First-principles data

Calculations on scandium tin bismuth nitride (Sc4SnBiN2) [P-6m2] with PET-OMat-S (machine-learned potential) (remark: without LO-TO splitting) yield a highest-frequency Γ mode without LO–TO splitting of 445 1/cm. Calculations on the Rh-Co-Al compound Rh2CoAl [Fm-3m] with DFT (PBEsol) (remark: without LO-TO splitting) yield a highest-frequency Γ mode without LO–TO splitting of 315 1/cm. Calculations on the W-Mo compound WMo6 [I4/mmm] with PET-MAD-S 1.6 (machine-learned potential) (remark: without LO-TO splitting) yield a highest-frequency Γ mode without LO–TO splitting of 230 1/cm. With MACE-MPA-0 (machine-learned potential), we obtain for titanium ruthenium oxide (TiRuO4) [P21/c] (remark: without LO-TO splitting) a highest-frequency Γ mode without LO–TO splitting of 685 1/cm. With PET-MAD-S 1.6 (machine-learned potential), we obtain for strontium calcium copper phosphide (SrCaCu2P2) [P-3m1] (remark: without LO-TO splitting) a highest-frequency Γ mode without LO–TO splitting of 267 1/cm. With EAM (force field), we obtain for the Mg-Pt-Ag compound Mg6PtAg2 [P-3m1] (remark: without LO-TO splitting) a highest-frequency Γ mode without LO–TO splitting of 309 1/cm. With MEAM (force field), we obtain for the Co-Ni compound CoNi4 [R-3m] (remark: without LO-TO splitting) a highest-frequency Γ mode without LO–TO splitting of 301 1/cm. Calculations on tantalum manganese telluride (TaMnTe2) [P21/c] with rVV10 (remark: without LO-TO splitting) yield a highest-frequency Γ mode without LO–TO splitting of 309 1/cm. Calculations on scandium bismuth oxide (ScBi3O6) [P21/c] with SevenNet-l3i5 (machine-learned potential) (remark: without LO-TO splitting) yield a highest-frequency Γ mode without LO–TO splitting of 528 1/cm. With DFT (PBEsol), we obtain for copper bismuth selenide (Cu3BiSe4) [Pmn21] (remark: without LO-TO splitting) a highest-frequency Γ mode without LO–TO splitting of 224 1/cm. With PET-OMAD-S (machine-learned potential), we obtain for the Sr-Zn-Al compound Sr6Zn5Al [Cmmm] (remark: without LO-TO splitting) a highest-frequency Γ mode without LO–TO splitting of 178 1/cm. With SevenNet-l3i5 (machine-learned potential), we obtain for the Pd-Au-Ag compound Pd5Au4Ag2 [P-1] (remark: without LO-TO splitting) a highest-frequency Γ mode without LO–TO splitting of 152 1/cm. With DFT (PBEsol), we obtain for the Sr-Au compound SrAu3 [R-3m] (remark: without LO-TO splitting) a highest-frequency Γ mode without LO–TO splitting of 142 1/cm. Calculations on Ca2RhF8 [C2/m] with SevenNet-l3i5 (machine-learned potential) (remark: without LO-TO splitting) yield a highest-frequency Γ mode without LO–TO splitting of 609 1/cm. With PET-OMat-S (machine-learned potential), we obtain for yttrium telluride (Y5Te) [P4/mmm] (remark: without LO-TO splitting) a highest-frequency Γ mode without LO–TO splitting of 150 1/cm. Calculations on the Mg-La-Pt-Pd compound Mg4La2PtPd [Amm2] with DFT (PBEsol) (remark: without LO-TO splitting) yield a highest-frequency Γ mode without LO–TO splitting of 251 1/cm. Calculations on TlScGeBr6 [P312] with SevenNet-l3i5 (machine-learned potential) (remark: without LO-TO splitting) yield a highest-frequency Γ mode without LO–TO splitting of 212 1/cm. With DFT (PBEsol), we obtain for Ta5Co [Cmmm] (remark: without LO-TO splitting) a highest-frequency Γ mode without LO–TO splitting of 195 1/cm. With DFT (PBEsol), we obtain for RbCsHOCl [Cm] (remark: without LO-TO splitting) a highest-frequency Γ mode without LO–TO splitting of 3653 1/cm. Calculations on clinopyroxene FeCaGe2O6 with DFT (PBEsol) (remark: without LO-TO splitting) yield a highest-frequency Γ mode without LO–TO splitting of 781 1/cm. Calculations on the Pt-Ag-Cu compound PtAgCu2 [R-3m] with EAM (force field) (remark: without LO-TO splitting) yield a highest-frequency Γ mode without LO–TO splitting of 238 1/cm. With PET-OMat-S (machine-learned potential), we obtain for the Mn-Cu-Ga compound MnCuGa [P-6m2] (remark: without LO-TO splitting) a highest-frequency Γ mode without LO–TO splitting of 255 1/cm. Calculations on Zr2ZnAl [I4/mmm] with PET-OMat-S (machine-learned potential) (remark: without LO-TO splitting) yield a highest-frequency Γ mode without LO–TO splitting of 297 1/cm. With DFT (PBEsol), we obtain for titanium vanadium silicide (Ti2VSi3) [Amm2] (remark: without LO-TO splitting) a highest-frequency Γ mode without LO–TO splitting of 411 1/cm. With DFT (PBEsol), we obtain for the Ba-Sr-Pd-Ga compound BaSrPdGa [R3m] (remark: without LO-TO splitting) a highest-frequency Γ mode without LO–TO splitting of 187 1/cm. With DFT (PBEsol), we obtain for In2AgAsSe2 [I-4m2] (remark: without LO-TO splitting) a highest-frequency Γ mode without LO–TO splitting of 216 1/cm. Calculations on EuHg3 [P63/mmc] with DFT (PBEsol) (remark: not the ground state; without LO-TO splitting) yield a highest-frequency Γ mode without LO–TO splitting of 111 1/cm. Calculations on the Mo-Pt-Ag compound MoPt2Ag [P4/mmm] with EAM (force field) (remark: without LO-TO splitting) yield a highest-frequency Γ mode without LO–TO splitting of 197 1/cm. Calculations on the Ti-Ir compound Ti3Ir [Immm] with PET-OMat-S (machine-learned potential) (remark: without LO-TO splitting) yield a highest-frequency Γ mode without LO–TO splitting of 291 1/cm. Calculations on RuCo6 [R-3] with DFT (PBEsol) (remark: without LO-TO splitting) yield a highest-frequency Γ mode without LO–TO splitting of 252 1/cm. Calculations on Hf2TiCrC4 [C2/m] with MACE-MPA-0 (machine-learned potential) (remark: without LO-TO splitting) yield a highest-frequency Γ mode without LO–TO splitting of 685 1/cm. Calculations on Hg3STe2 [Cmc21] with Stillinger-Weber (force field) (remark: without LO-TO splitting) yield a highest-frequency Γ mode without LO–TO splitting of 335 1/cm.